First-principles data

Q: What does MACE-MPA-0+D3(BJ) (machine-learned potential) give for LiAuRe₂O₈ (No. 82)?
A: The lowest zone-centre optic mode frequency (negative when imaginary) is -260.8 cm⁻¹.